monoclinic PdCoSi2 (P2_1) was studied in GGA-PBEsol, where its density of states at the Fermi energy equals 0.442 states/eV per atom.
trigonal PbGe7 (P3m1) (at 4 GPa) was studied in r2SCAN meta-GGA, where its density of states at the Fermi energy equals 0.122 states/eV per atom.
hexagonal CoSb6Te2 (P-62m) was studied in AM05, where its density of states at the Fermi energy equals 0.630 states/eV per atom.
Within r2SCAN meta-GGA, orthorhombic SnPbAu4P4 (Amm2) is found to have a density of states at the Fermi energy of 0.319 states/eV per atom.